With transition-state theory on r2SCAN+rVV10, we obtain for tricarbonyl(trimethylenemethane)ruthenium adsorbed on a full inhibitor layer of tris(dimethylamino)(methyl)silane (bound by SiMe(NMe2)3 + H* → SiC5H15N2* + C2H7N; 1.4 per nm²) on a-SiO<sub>2</sub> with an OH site density of 4.1 sites/nm² (in-plane cell area 1.45 nm²) (remark: not checked against measurements; one patch of a glass that a learned potential made; the slab has a lower form; with estimated vibrations) an Arrhenius E<sub>des</sub> for intact molecular desorption at 250 °C of 0.52 eV, a log10 of the pre-exponential for desorption of the adsorbed molecule without reaction, in s⁻¹, at 250 °C of 17.6, a lg(k<sub>des</sub>/s⁻¹), molecular desorption, T = 150 °C of 11.3 and a lg(k<sub>des</sub>/s⁻¹), molecular desorption, T = 250 °C of 12.5.
With transition-state theory on HSE06-D3(BJ)//r2SCAN+rVV10, we obtain for 1,2-ethanedithiol adsorbed on a-Si<sub>3</sub>N<sub>4</sub> with 4.3 NH<sub>2</sub>/nm² and 4.3 NH/nm² (in-plane cell area 1.16 nm²) (remark: not checked against measurements; one patch of a glass that a learned potential made; the slab has a lower form) an Arrhenius E<sub>des</sub> for intact molecular desorption at 250 °C of 0.81 eV, a lg(k<sub>des</sub>/s⁻¹), molecular desorption, T = 150 °C of 6.8, a lg(k<sub>des</sub>/s⁻¹), molecular desorption, T = 250 °C of 8.7, a lg(k<sub>des</sub>/s⁻¹), molecular desorption, T = 350 °C of 9.9 and a lg(k<sub>des</sub>/s⁻¹), molecular desorption, T = 450 °C of 10.8.